When rhombohedral Au1 Bi1 O2 [R-3m, no. 166] is calculated with r2SCAN shifted to the HSE06 gap + spin-orbit coupling, the index of refraction at 589 nm for light polarized perpendicular to the c-axis is 2.81 and the real part of the refractive index for E ∥ c at 589 nm is 2.54.

We ran r2SCAN shifted to the HSE06 gap on monoclinic Li3 O4 Re1 [P2/c, no. 13] and found that its index of refraction at 589 nm approximately perpendicular to the bc-plane is 2.28, its refractive index nb at 589 nm is 3.04 and its principal refractive index at 589 nm (axis inclined 5° to c) is 4.51.